Computed values

Calculations on amorphous Ge47As15Te29S9 with r²SCAN with HSE06's shift (remark: a learned potential made the glass) yield a refractive index at a wavelength of 1550 nm of 4.629.
Calculations on amorphous Ge17Se74Te9 with r²SCAN with HSE06's shift (remark: a learned potential made the glass) yield a refractive index at a wavelength of 1550 nm of 2.683.
With r²SCAN with HSE06's shift, we obtain for amorphous As39Ge17Sb11Se33 (remark: a learned potential made the glass) a refractive index at a wavelength of 1550 nm of 3.586.
Calculations on amorphous Ge5Se23Te72 with r²SCAN with HSE06's shift (remark: a learned potential made the glass) yield a refractive index at a wavelength of 1550 nm of 4.455.
Calculations on amorphous Si38Ge30S32 with r²SCAN with HSE06's shift (remark: a learned potential made the glass) yield a refractive index at a wavelength of 1550 nm of 3.220.
Calculations on amorphous Ge22Sb23Te55 with r²SCAN with HSE06's shift (remark: a learned potential made the glass) yield a refractive index at a wavelength of 1550 nm of 4.938.
With r²SCAN with HSE06's shift, we obtain for amorphous Ge25Te40Se21S14 (remark: a learned potential made the glass) a refractive index at a wavelength of 1550 nm of 3.425.
With r²SCAN with HSE06's shift, we obtain for amorphous Ge33S10Se20Te37 (remark: a learned potential made the glass) a refractive index at a wavelength of 1550 nm of 3.314.
With r²SCAN with HSE06's shift, we obtain for amorphous Ge36As29Te35 (remark: a learned potential made the glass) a refractive index at a wavelength of 1550 nm of 4.447.
With r²SCAN with HSE06's shift, we obtain for amorphous Ge18Sb6Se76 (remark: a learned potential made the glass) a refractive index at a wavelength of 1550 nm of 2.624.
Calculations on amorphous Ge14Te62S24 with r²SCAN with HSE06's shift (remark: a learned potential made the glass) yield a refractive index at a wavelength of 1550 nm of 4.047.
Calculations on amorphous Ge12S21Se61Si6 with r²SCAN with HSE06's shift (remark: a learned potential made the glass) yield a refractive index at a wavelength of 1550 nm of 2.310.
With r²SCAN with HSE06's shift, we obtain for amorphous Ge10S20Sb28Se42 (remark: a learned potential made the glass) a refractive index at a wavelength of 1550 nm of 2.805.
With r²SCAN with HSE06's shift, we obtain for amorphous As16Ge11Te73 (remark: a learned potential made the glass) a refractive index at a wavelength of 1550 nm of 4.570.
Calculations on amorphous As12Ga8Se80 with r²SCAN with HSE06's shift (remark: a learned potential made the glass) yield a refractive index at a wavelength of 1550 nm of 2.762.
Calculations on amorphous Ge35Se48Te17 with r²SCAN with HSE06's shift (remark: a learned potential made the glass) yield a refractive index at a wavelength of 1550 nm of 3.086.
Calculations on amorphous Ge31As18S41Se10 with r²SCAN with HSE06's shift (remark: a learned potential made the glass) yield a refractive index at a wavelength of 1550 nm of 2.700.
Calculations on amorphous Ge15Sb14Te71 with r²SCAN with HSE06's shift (remark: a learned potential made the glass) yield a refractive index at a wavelength of 1550 nm of 4.734.
Calculations on amorphous Ga0.25Ge0.25Se0.5 with r²SCAN with HSE06's shift (remark: a learned potential made the glass) yield a refractive index at a wavelength of 1550 nm of 3.168.
Calculations on amorphous Sb32Ga17Te51 with r²SCAN with HSE06's shift (remark: a learned potential made the glass) yield a refractive index at a wavelength of 1550 nm of 4.317.
Calculations on amorphous Ge18S82 with r²SCAN with HSE06's shift (remark: a learned potential made the glass) yield a refractive index at a wavelength of 1550 nm of 2.055.
Calculations on amorphous Ge27Se59Te14 with r²SCAN with HSE06's shift (remark: a learned potential made the glass) yield a refractive index at a wavelength of 1550 nm of 2.686.
Calculations on amorphous Ge47S26Si20Te7 with r²SCAN with HSE06's shift (remark: a learned potential made the glass) yield a refractive index at a wavelength of 1550 nm of 3.932.
Calculations on amorphous Ge46In15Te39 with r²SCAN with HSE06's shift (remark: a learned potential made the glass) yield a refractive index at a wavelength of 1550 nm of 4.702.